Calculated properties

With TASK on r2SCAN geometries, we obtain for Pb-doped 3C-SiC (F-43m) with 6.25% of the Si sites substituted (3.0×10²¹ cm⁻³) (neutral dopants in a periodic supercell, undoped r2SCAN lattice parameters, without SOC) (remark: not checked against measurements) a ratio of free-carrier concentration in the host bands to dopant concentration of 0.00.
Calculations on a Si-on-Hf antisite complexed with a missing O atom in hafnon (HfSiO<sub>4</sub>) (most stable configuration of each charge state) with HSE06 (remark: the supercell may bias an open shell's anisotropy; it may have changed its form; not checked against measurements) yield a formation enthalpy change of the defect in charge state -1 with -2% equibiaxial strain in the (001) plane, Fermi energy at the valence-band edge of -291 meV and a formation enthalpy change of the defect in charge state -1 with +2% equibiaxial strain in the (001) plane, Fermi energy at the valence-band edge of -218 meV.
With LAK on r2SCAN geometries, we obtain for an In atom (bonded to 5 O; to 6 O without the defect; 2.34 Å from the defect) at an O vacancy (charge 0; the missing O was bonded to 2 In and 1 Ga; nearest metals Ga at 1.5 Å, In at 1.8 Å, In at 2.3 Å, Ga at 3.4 Å and Ga at 3.4 Å) in indium gallium oxide (amorphous, 1 In per 2 Ga) (remark: such values missed their lab check, which had only other elements; a learned potential made the glass) a ¹¹⁵In C_Q of 344 MHz.
With r²SCAN, we obtain for a Zn atom (bonded to 4 O; 2.35 Å from the defect) at interstitial H (charge -1; as H on metal; nearest metals Zn at 1.6 Å, In at 2.0 Å, Zn at 2.4 Å, Zn at 2.6 Å and Zn at 3.2 Å) in a-InGaZnO (In:Ga:Zn = 5:1:6) (remark: such values missed their lab check; a learned potential made the glass; usually not the lowest form at this charge; includes a lasting rearrangement of the glass) a ⁶⁷Zn quadrupolar coupling constant C_Q of -18.9 MHz and an EFG tensor asymmetry of 0.15.